{"formula": "magnesium monoxide", "sg": "Fm-3m, no. 225", "case": "B(O)", "xc": "DD-RSH-CAM", "distance from the B atom to its nearest neighbour, Mg (charge 0) [Å]": 2.23, "displacement of the B atom from the lattice site (charge 0) [Å]": 0.00, "distance from the B atom to its nearest neighbour, Mg (charge -1) [Å]": 2.18, "displacement of the B atom from the lattice site (charge -1) [Å]": 0.00, "distance from the B atom to its nearest neighbour, Mg (charge -2) [Å]": 2.13, "displacement of the B atom from the lattice site (charge -2) [Å]": 0.00}